Y-doped m-Hf₀.₅Zr₀.₅O₂ (P21/c), 6.25 cat% Y, with 1.56% compensating O vacancies, clamped to the polar phase's (001) plane at -3% biaxial strain, in its own lowest orientation, one quasi-random Hf15Zr15Y2O63 cell; DFT-r2SCAN (remark: not checked against measurements); minimum pseudocubic lattice parameter: 4.915 angstrom; pseudocubic lattice parameter b_pc, with a_pc ≤ b_pc ≤ c_pc: 5.120 angstrom; longest pseudocubic lattice parameter: 5.464 angstrom